First-principles data

rev-vdW-DF2 predicts that a bilayer of H-MoSeTe (Se-Mo-Te from the bottom) midway between AbA BcB and AbA CaC stacking (atomic planes listed from the bottom, A/B/C for anions and a/b/c for cations) (remark: not checked against measurements; sensitive to the choice of valence shells) has an energy difference ΔE with respect to the AbA BcB stacking order of 24.24 meV per unit cell and a van der Waals gap (distance between facing atomic planes) of 3.412 Å.